Q: What does TASK give for an O vacancy near the interface of amorphous Al2O3 on bixbyite In2O3(001) (0.1 Å into the amorphous Al2O3 from interface 1, at a site bonded to 2 Al + 2 In) (remark: one site in one model; a metastable level in HSE06; includes a wider rearrangement of the stack; not converged with the cell's size; the same calculation in HSE06 missed its lab check)?
A: The transition level above valence band of bixbyite In2O3 (+1/0) is 2.15 eV.